We ran DFT-r2SCAN on KVRe$_2$O$_8$ (space group P$\bar{3}$m1, trigonal) and found that its largest atomic spin magnetic moment is 2.310 μ_B.
When Si$_3$C$_2$Sn (space group I$\bar{4}$m2, tetragonal) (at 5 GPa) is calculated with DFT-PBE, the density of states within about 0.2 eV of the Fermi energy is 0.259 states/eV per atom.
When ScInY2O6 (space group R3) (-1% biaxial strain in the (10-10) plane) is calculated with DFT-PBEsol, the conduction-band effective mass is 0.47 m₀.
When Ti$_5$Al$_2$C$_3$ MAX phase is calculated with DFT-PBEsol, the V/N is 12.9 Å^3/atom.
When Sn3S2Se (space group P-3m1) (+1% uniaxial strain along [11-20]) is calculated with DFT-r2SCAN, the V/N is 25.4 Å^3/atom.
When stannite copper cadmium tin sulfide (space group I$\bar{4}$2m, tetragonal) (+2.4% biaxial strain in the (001) plane) is calculated with DFT-r2SCAN, the E$_{strained}$ − E$_{unstrained}$ is 5.227 meV atom⁻¹ and the average in-plane stress (σ$_{xx}$ + σ$_{yy}$)/2 (tensile > 0) is 1.689 GPa.
When LiCdF$_3$ (space group Pm$\bar{3}$m, cubic) is calculated with DFT-PBE, the K$_0$ is 57 GPa.
When Cs2TiF6 (space group P-3m1) is calculated with r²SCAN+rVV10, the calculated energy band gap is 5.51 eV.
We ran PBE+D3(BJ) on 2H-tin disulfide (space group P$\bar{3}$m1, trigonal) and found that its energy relative to the I$\bar{4}$2d phase is -114.2 meV atom⁻¹.
When titanium nitride (-2.4% uniaxial strain along [111]) is calculated with WC, the calculated energy band gap is 0.00 eV. When unstrained TiN (rock-salt (B1), Fm-3m) is measured, the band gap is 0 eV (a metal, no gap).
When YAlN$_2$ (space group R$\bar{3}$m, rhombohedral) is calculated with rev-vdW-DF2, the formation enthalpy is -1.49 eV per atom.
When Ir2Cu (space group I4/mcm) (+1% biaxial strain in the (001) plane) is calculated with DFT-PBEsol, the a-axis lattice constant is 6.178 Å, the unit cell dimension c is 4.273 Å, the density ρ is 18.24 g/cm³, the average nearest-neighbor distance is 2.395 Å, the minimum distance from Ir to its nearest neighbors is 2.524 Å and the longest Ir bond length in the first coordination shell is 2.823 Å.
When face-centered cubic erbium is calculated with WC, the density of states within about 0.2 eV of the Fermi energy is 15.15 states/eV per atom, the spin polarization around the Fermi energy is -92.62 % and the largest atomic spin magnetic moment is 2.298 μ_B. Measurements on Er (hcp, P63/mmc) find an ordered moment of 9 μB (for Er, neutron diffraction).
When Na$_3$NbO$_8$ (space group I$\bar{4}$2m, tetragonal) is calculated with DFT-PBEsol (remark: without LO-TO splitting), the maximum zone-center phonon frequency (no LO-TO splitting) is 906 1/cm.
We ran DFT-PBEsol on Nb$_2$AsP (space group Imm2, orthorhombic) (+0.75% uniaxial strain along [001]) and found that its longest As bond length in the first coordination shell is 2.608 Å and its average transverse strain is -0.200 %.
When YScAlN3 (space group P3m1) (-1.2% uniaxial strain along [1-100]) is calculated with PET-OMAD-S (machine-learned potential), the softest optical mode frequency at q = 0 (negative if unstable) is 139.8 1/cm.